With r2SCAN+rVV10, we obtain for the reaction Ta-N + H2O → Ta-OH + H-N of one molecule with one Ta-N bond in amorphous Ta3N5 (at one 2.06 Å bond picked for a low transition state, with the attacked Ta bonded to 6 N, and the leaving N to 3 Ta at angles of 103° and 119° to the bond, in the product) (remark: a learned potential made the glass; other bonds change too; the attacked bond doesn't fully break) an internuclear distance r between the attacked tantalum and the leaving nitrogen of 2.34 Å, a Ta(attacked)–O(molecule) distance of 2.14 Å, a separation of the migrating hydrogen from the molecule-derived oxygen of 2.20 Å and a N(leaving)–H(transferred) distance of 1.03 Å.